Computed values

With PBE, we obtain for the (11-20) surface of MgAl2N2 (R-3m) (4.5 Å thick) an electron affinity (EA) of 3.54 eV.
Calculations on a sheet of SbBr3 (C2/m) (2-layer slab) with HSE06 yield an electron affinity (EA) of 4.09 eV.
With PBE, we obtain for a sheet of MgH4ZnO4 an electron affinity (EA) of 1.42 eV.
Calculations on the (001) surface of LaNbO4 (I41/a) (8.8 Å thick) with PBEsol yield an electron affinity (EA) of 2.99 eV.